Simulation summary

| Formula | Case | Theory | Remark | min E_seg vs. interstitial solute in bulk W (E_seg < 0: segregation favored) [eV] |
|---|---|---|---|---|
| O at the W Σ3 (111) symmetric tilt GB with [1-10] tilt axis (bcc) | Γ = 1/0.70 atoms/nm² | RPBE | the same calculation in r2SCAN missed its lab check | -2.97 |